Computed values

Crystal, Symmetry, Functional, Shear modulus of elasticity [GPa], Young's modulus E [GPa], Poisson's coefficient ν, Density ρ [g/cc], Bulk modulus of elasticity [GPa], Universal anisotropic index
orthorhombic Ba2Ag5GaAl4, "Amm2, #38", r2SCAN meta-GGA, 33.8, 85.5, 0.27, 6.21, 60.7, 0.25